Simulation summary

| compound | symmetry | case | method | result |
|---|---|---|---|---|
| rhombohedral In3Te4 (indium telluride) | R-3m | - | r²SCAN+rVV10 | shear modulus of elasticity 17 GPa; Young's modulus 43 GPa |
| rhombohedral Pb3CuRu4O14 (lead copper ruthenium oxide) | R-3m | (11-20) slab | r2SCAN | γ_surf 1.06 J/m^2 |